Computed values

At the DFT-HSE06 level, cubic Ca2PCl (space group Fd-3m) shows a calculated least direct gap of 2.25 eV.

At the DFT-r2SCAN level, C: diamond with 1 S, 2 Si and 1 H added, and 3 C removed, in charge state −1, structure 78d255 shows an energy from the start of -0.98 eV.

At the DFT-r2SCAN level, rhombohedral Fe4CoSi5 (space group R-3m) shows a volume of 10 Å³ per atom.

According to optB86b-vdW, 4Hc-TaSe2 has a magnetic moment of 0.0 μB per atom.